First-principles data

PBE gives an ordered Ga<sub>0.5</sub>Al<sub>0.5</sub>P(1 0 0) slab (space group P-4m2) (13.6 Å film) a VBM depth below vacuum of 5.49 eV.

PBE gives a KCaCO<sub>3</sub>F(11-20) slab (space group P-6m2) (7.7 Å film) a VBM depth below vacuum of 5.68 eV.

HSE06@PBE gives a MgZn<sub>2</sub>O<sub>3</sub>(0 0 1) slab (space group Immm) (18.0 Å film) a VBM depth below vacuum of 7.13 eV.

r2SCAN+rVV10 gives a two-dimensional structure of tetradymite-type Sb<sub>2</sub>SeTe<sub>2</sub> (3 layers) a VBM depth below vacuum of 4.67 eV.

r2SCAN+rVV10 predicts that a two-dimensional structure of HfTiS<sub>2</sub>Se<sub>2</sub> (space group Pm) (1 layer) has a VBM depth below vacuum of 5.70 eV.

LDA gives a sheet of HfPtS4 (space group P2/m) (2 layers) a VBM depth below vacuum of 6.30 eV.

PBE+D3(BJ) predicts that a sheet of SnPtS4 (space group P2/m) (1 layer) has a VBM depth below vacuum of 6.06 eV.

HSE06@PBE predicts that the (100) surface of rutile GeO2 (space group P42/mnm) (8.9 Å film) has a VBM depth below vacuum of 9.83 eV.

PBEsol predicts that an anatase HfO<sub>2</sub>(1 1 0) slab (7.0 Å film) has a VBM depth below vacuum of 5.93 eV.

LDA predicts that a diamond-cubic Ge(1 1 1) slab (space group Fd-3m) (13.3 Å film, hydrogen-capped) has a VBM depth below vacuum of 3.95 eV.

PBEsol predicts that an A-type Y<sub>2</sub>O<sub>3</sub>(0001) slab (space group P-3m1) (17.7 Å film) has a VBM depth below vacuum of 6.37 eV.

PBE gives an ordered Hf<sub>0.5</sub>Ti<sub>0.5</sub>O<sub>2</sub>(1 0 0) slab (space group C2/m) (15.1 Å film) a VBM depth below vacuum of 5.94 eV.

HSE06@PBE gives a slab model of the (11-20) surface of ordered Ga<sub>0.5</sub>Al<sub>0.5</sub>As (about 8 Å thick ({110} on the underlying cubic axes), with P for the outermost As) a VBM depth below vacuum of 5.76 eV.

PBE+D3(BJ) gives a sheet of Ga2TeSe (space group R3m) (2 layers) (remark: doubtful) a VBM depth below vacuum of 4.79 eV.

revPBE+D3(BJ) gives a sheet of β-PbO (space group Pbcm) (2 layers) a VBM depth below vacuum of 4.55 eV.

PBE+rVV10L predicts that a two-dimensional structure of beta-GaS (space group P6<sub>3</sub>/mmc) (4 layers) has a VBM depth below vacuum of 5.77 eV. In the lab, GaS (P63/mmc) shows an ionisation energy of 6.5 eV.

r2SCAN+D3(BJ) predicts that a two-dimensional structure of SiH (space group P-3m1) (2 layers) has a VBM depth below vacuum of 5.29 eV.

PBE+D3(BJ) predicts that a (10-10) film of CdSe (about 15 Å thick, with S for the outermost Se) has a VBM depth below vacuum of 5.85 eV.

HSE06@PBE predicts that a (0 0 1)-oriented surface of moganite (SiO<sub>2</sub>) (13.7 Å film) has a VBM depth below vacuum of 8.10 eV. In the lab, SiO2 (amorphous) shows an ionisation energy of 9.4 eV.

PBE+D3(BJ) predicts that a slab model of the (110) surface of InAs (about 9 Å thick, with N for the outermost As) has a VBM depth below vacuum of 4.79 eV.

LDA predicts that an InGaAlN<sub>3</sub>(11-20) slab (space group P3m1) (9.9 Å film) has a VBM depth below vacuum of 5.65 eV.

PBE predicts that an YScInN<sub>3</sub>(0 1 0) slab (space group Imm2) (9.5 Å film) has a VBM depth below vacuum of 3.88 eV.

PBEsol predicts that neutral S<sub>W</sub> in a sheet of WS<sub>2</sub> (36-atom cell) has a VBM depth below vacuum of 5.34 eV.

HSE06@PBE gives a chalcopyrite MgSiN<sub>2</sub>(1 1 0) slab (9.8 Å film) a VBM depth below vacuum of 6.24 eV.